1. elpasolite CeNaCs2F6: r2SCAN+U principal EFG component V_zz at the Cs site 0.00 ×10²¹ V/m², principal EFG component V_zz at the Na site 0.00 ×10²¹ V/m², principal EFG component V_zz at the Ce site 0.00 ×10²¹ V/m², principal EFG component V_zz at the F site 0.13 ×10²¹ V/m², F quadrupolar asymmetry parameter η_Q 0.00
2. Ga5PdSc6 (Cmmm): DFT (r2SCAN) principal EFG component V_zz at the Pd site -1.22 ×10²¹ V/m², Pd quadrupolar asymmetry parameter η_Q 0.38, modulus of the palladium nuclear quadrupole coupling e²Qq/h 19.5 MHz, highest pure quadrupole resonance frequency of palladium 5.70 MHz